Computed values

| Crystal | Symmetry | Method | Elastic stiffness c11 [GPa] | Elastic stiffness c12 [GPa] | Elastic stiffness c13 [GPa] | Elastic stiffness c33 [GPa] | Elastic stiffness c44 [GPa] |
|---|---|---|---|---|---|---|---|
| lead tin antimonide PbSnSb2 | R3m, #160 | PET-OMAD-S+D3(BJ) (machine-learned potential) | 45.29 | 19.52 | 16.49 | 53.31 | -16.31 |